Simulation summary

formula, case, theory, remark, "stable defect charge at E_F − E_V = 0, with E_V that of In₀.₅Ga₀.₅As [e]", stable charge state at the CBM of In₀.₅Ga₀.₅As [e]
P_In near the interface of pseudomorphic In₀.₅Ga₀.₅As on InP(001), "6.8 Å into the InP from interface 1, at a site bonded to 4 P", HISS, one site in one model; shallow levels aren't counted, 2, 0.00